First-principles data

r2SCAN with HSE06 band edges gives Nd at the Ga position in ordered Ga$_{0.25}$Al$_{0.75}$N (P-43m) (optimal growth conditions for forming the defect) a formation energy at the VBM for charge state +1 of 2.14 eV and a formation energy at the VBM for charge state 0 of 3.00 eV.
DFT (r2SCAN) gives a neutral O monovacancy in strontium metasilicate (P-1) (Wyckoff 2i, x = 0.23, y = 0.89, z = 0.62, oxygen-rich growth) an E$_f$ (unrelaxed) of 6.53 eV and a change in net magnetic moment of 0.0 μB.
DFT (r2SCAN) gives Ca2NiO4 (I4/mmm) a formation enthalpy of -2.23 eV atom⁻¹.
DFT (r2SCAN) predicts that the (110) surface of Ba4Zr3TiO12 (I4mm) (ending in half a plane of O over Ba2Zr2O2, from the bulk band edges) has an electron affinity χ of 3.17 eV.
r2SCAN with HSE06 band edges predicts that Li on Be's site in Be2SnGeAs4 (I-4) (site 2c at 0 0.5 0.25, in the growth that favours it most) has a defect formation energy E^f for a mid-gap Fermi level of 0.37 eV.
DFT (r2SCAN) predicts that a chemically disordered alloy of Co$_2$Fe$_{0.5}$Hf$_{0.5}$Al (Fm-3m) has an average magnitude of the local Co spin moment (atomic spheres) of 1.05 μB, an average magnitude of the local Fe spin moment (atomic spheres) of 2.98 μB, an average magnitude of the local Hf spin moment (atomic spheres) of 0.18 μB and an average magnitude of the local Al spin moment (atomic spheres) of 0.06 μB.
r2SCAN+rVV10 gives the silver molybdenum telluride AgMo$_6$Te$_6$ (C2/m) a computed electronic band gap of 0.00 eV.
DFT (r2SCAN) gives a (001)-oriented ordered Ta$_{0.5}$Nb$_{2.5}$C$_2$ surface (C2/m) (outermost layer Nb, subsurface C) an E$_{vac}$ − E$_F$ of 4.03 eV.
r2SCAN+rVV10 with HSE06 band edges predicts that an In antisite on the Ba site in Ba$_3$InSe$_4$Br (I4/mcm) (Wyckoff site 8h, x = 0.15, y = 0.65, z = 0, growth conditions giving the lowest defect formation energy) (remark: further charges may be stable) has a defect formation energy E^f for a mid-gap Fermi level of 0.48 eV.
r2SCAN+rVV10 with HSE06 band edges predicts that N at the Se position in ordered Mg$_{0.5}$Zn$_{0.5}$Se (R3m) (Wyck. 3a, frac. coords. 0 0 0.62) (remark: further charges may be stable) has an E(0/1−) - E$_{VBM}$ of 0.55 eV and an E$_{CBM}$ - E(0/1−) of 2.22 eV.
hybrid DFT (HSE06) predicts that a (111)-oriented zinc aluminate spinel surface (outermost layer a half layer of Al, subsurface Zn, from the bulk band edges) has a VBM depth below vacuum of 5.42 eV.
r2SCAN+rVV10 gives a (110)-oriented Cu$_2$BeGeTe$_4$ surface (I-4) (outermost layer CuGeTe$_2$, subsurface CuBeTe$_2$) an E$_{vac}$ − E$_F$ of 5.14 eV.
r2SCAN with HSE06 band edges gives Al on Si's site in anorthite (CaAl2Si2O8) (P-1) (site 2i at 0.4 0.76 0.45, in the growth that favours it most) a formation energy at the VBM for charge state +1 of 2.88 eV, a formation energy at the VBM for charge state 0 of 2.73 eV and a formation energy at the VBM for charge state -1 of 4.16 eV.
r2SCAN+rVV10 gives the (10-1) surface of C12H14N2NiO4 (C2/c) (ending in half a plane of H over 0.5 H (out of C2H), half a plane of H, half a plane of N, half a plane of C, half a plane of CH, half a plane of H, half a plane of H, H, H, half a plane of CH, half a plane of C, half a plane of N, half a plane of H, C2H0.5 (out of C2H), O, half a plane of H and O, from the bulk band edges) an electron affinity χ of 2.94 eV.
DFT (r2SCAN) gives the dilute limit of Ca doping in zirconium lead sulfide Zr$_5$Pb$_3$S (P6$_3$/mcm) (remark: it replaces Zr; with a chemical potential of -0.8 eV for the replaced atom) a solution energy relative to the elemental solute of -1.07 eV.
r2SCAN+U gives a neutral O vacancy in orthorhombic CaVO3 (Pnma) (site 8d at 0.22 0.53 0.7, O-rich) a formation energy of 3.73 eV.
r2SCAN+rVV10 with HSE06 band edges gives I on Se's site in ScSiSe3 (R-3) (in the growth that favours it most) a defect formation energy E^f for a mid-gap Fermi level of 0.88 eV.
DFT (r2SCAN) gives a self-trapped hole in Bi2PdZrO6 (C2) a self-trapping energy of 0.19 eV, a trap level above the valence band edge of 0.78 eV and a lattice distortion energy of 0.59 eV.
DFT (r2SCAN) gives a (001)-oriented surface of Y$_5$Ir$_3$ intermetallic (P4/ncc) (outermost layer a half layer of Y, subsurface 4 Y) an azimuthally averaged tensile surface stress of 0.2 N/m.
r2SCAN+rVV10 gives Ba$_3$NbP$_3$O (Pnma) a hull distance of 0.0 meV atom⁻¹, an E$_{coh}$ of 5.05 eV atom⁻¹ and a crystal density of 4.24 g cm⁻³.
r2SCAN with HSE06 band edges predicts that F on O's site in BaCl2·H2O (Pnma) has an E(1+/1−) - E$_{VBM}$ of 2.89 eV and an E$_{CBM}$ - E(1+/1−) of 3.72 eV.
r2SCAN+rVV10 gives BaMgP (P4/nmm) a strain ε of the layer when freed from the bulk of -0.4 %, a bulk layer spacing d of 10.29 Å and a nearest atom-pair distance across the interlayer gap of 4.99 Å.
DFT (r2SCAN) gives a pair made of an O monovacancy and C at the O position in cubic diindium trioxide (remark: C_O–v_O(+8) may not be converged; the host may rearrange around C_O–v_O(+8)) a metastable E(8+/7+) - E$_{VBM}$ of -0.11 eV.
r2SCAN+rVV10 with HSE06 band edges predicts that N at the Te position in thallium lutetium telluride TlLuTe$_2$ (R-3m) has an E(0/1−) - E$_{VBM}$ of 0.01 eV and an E$_{CBM}$ - E(0/1−) of 0.95 eV.